DFT results

1. Mg3AgGa2Al3 [P-62m]: rev-vdW-DF2 theoretical band gap Eg 0.00 eV
2. zinc blende magnesium selenide, +1.2% biaxial strain in the (001) plane: LDA theoretical band gap Eg 2.46 eV; vs lab value: unstrained MgSe (zinc blende, F-43m): band gap 4.05 eV (300 K)
3. tetragonal GeP4SnZn2 [#82]: r²SCAN (remark: without LO-TO splitting) highest phonon wavenumber at q = 0 (without LO–TO splitting) 375 cm^-1
4. trigonal ordered HfS0.5Se1.5 [#164]: rVV10 harmonic average of the effective mass of holes over crystal directions 0.485 mₑ, shear modulus (VRH average) 23.49 GPa, E_Hill 57.98 GPa, stiffness matrix element C11 118.0 GPa, stiffness matrix element C12 24.39 GPa
5. orthorhombic CuMoPt2 [#47]: PET-OMat-S (machine-learned potential) shear modulus (VRH average) 100.9 GPa, E_Hill 262.4 GPa, Voigt-Reuss-Hill Poisson ratio ν_VRH 0.301, longitudinal wave velocity of the polycrystalline aggregate 4.761 km s⁻¹, transverse wave speed cT in a polycrystalline solid 2.543 km s⁻¹, Debye temperature (elastic) 345.8 K
6. tetragonal As2HfNbSi2 [#99]: GGA-PBEsol volume per atom 16.5 Å³ per atom
7. tetragonal MgSe4SiTl2 [#121], +2% biaxial strain in the (001) plane, other dimensions held: LDA strain-induced change in total energy 4.405 meV/atom, average in-plane stress (tensile positive) 1.395 GPa
8. LiNbO3-type lithium tantalate, -0.8% biaxial strain in the (10-10) plane: GGA-PBEsol strain-induced change in total energy 1.252 meV/atom, average in-plane stress (tensile positive) -2.393 GPa
9. cubic CaH6IrK [#216]: r²SCAN theoretical Eg^dir 3.607 eV
10. cubic NbRh3 [#221], -3% biaxial strain in the (110) plane: HSE12 near-Fermi-level density of states (DOS, window half-width ≈ 0.2 eV) 0.308 states/eV per atom, Fermi velocity averaged over the Fermi surface 7.726 10⁵ m/s, strain-induced change in total energy 52.96 meV/atom, average in-plane stress (tensile positive) -20.54 GPa
11. orthorhombic FeNiSi8 [#65]: SevenNet-0 (machine-learned potential) volume per atom 14.4 Å³ per atom
12. orthorhombic ordered Mg0.5Zn0.5O [#26]: GW (G₀W₀@r2SCAN) theoretical band gap Eg 4.36 eV; vs lab value: Mg0.5Zn0.5O (alloy): band gap 4.5 eV (film)
13. orthorhombic Ag2HgPbS2Se2 [#42]: GGA-PBEsol Debye temperature (elastic) 152.2 K
14. cubic AgCuInSc [#216]: HSE near-Fermi-level density of states (DOS, window half-width ≈ 0.2 eV) 0.300 states/eV per atom, Fermi velocity averaged over the Fermi surface 7.320 10⁵ m/s, shear modulus (VRH average) 37.33 GPa, E_Hill 98.97 GPa, stiffness matrix element C11 115.1 GPa, stiffness matrix element C12 84.23 GPa
15. YZnSi [I41md]: r²SCAN ρ(300 K) 26.4 uOhm cm
16. orthorhombic aluminum sulfide (Al2S3) [#44]: PET-OMAD-S (machine-learned potential) shear modulus (VRH average) 22.20 GPa, E_Hill 53.79 GPa, Voigt-Reuss-Hill Poisson ratio ν_VRH 0.211, longitudinal wave velocity of the polycrystalline aggregate 5.089 km s⁻¹, transverse wave speed cT in a polycrystalline solid 3.079 km s⁻¹, Debye temperature (elastic) 365.6 K